Computed values

formula; symmetry; system; theory; result
GeSc2Se2Te2; Imm2; -0.5% uniaxial strain along [010]; DFT (PBEsol); "longest Sc–X distance (X = first-shell neighbor) 2.911 Å; mean lateral strain ε_lat 0.052 %"
Y3Sc4InN8; Pm; at 3 GPa; DFT (PBE); "longest Sc–X distance (X = first-shell neighbor) 2.423 Å; ΔV/V0 -1.673 %"